Calculated properties

* Ga6P5As (space group Pmm2, no. 25), +0.8% biaxial strain in the (100) plane: DFT-PBE energy relative to the unstrained structure 1.196 meV/atom, mean in-plane normal stress in the tension-positive convention 1.274 GPa
* Ta3NbC4 (space group Cmmm), +1.5% uniaxial strain along [001]: DFT-PBE (remark: doubtful) energy relative to the unstrained structure 3.977 meV/atom